1. Sn at a Σ = 11 (113)[1$\bar{1}$0] symmetric tilt GB in body-centred cubic Mo, 1 solute atom per 0.99 nm²: r2SCAN (remark: not checked against measurements) free-surface segregation energy from a substitutional site in bulk Mo (negative if bound) (solute at its most stable site on either fracture surface) -2.83 eV